Relaxed structures from a DFT study of the gas-phase insertion Ti(CH3)Cl3 + SiF2 → Ti(SiClF2)(CH3)Cl2

They can include metastable forms and fragments. Learned potentials proposed many of the starting structures.

A free molecule (1 C, 3 Cl, 2 F, 3 H, 1 Si and 1 Ti atoms, singlet), relaxed in ωB97X-D3(BJ):
11
pbc="F F F"
Ti 1.116 0.507 0.398
C -0.568 0.117 1.394
H -0.835 -0.929 1.603
H -1.455 0.739 1.212
H -0.024 0.529 2.293
Cl 1.264 2.586 -0.262
Cl 2.618 -1.069 0.589
F -1.658 0.398 -1.611
Si -0.325 -0.445 -1.382
F -0.793 -1.935 -1.063
Cl 0.659 -0.499 -3.17
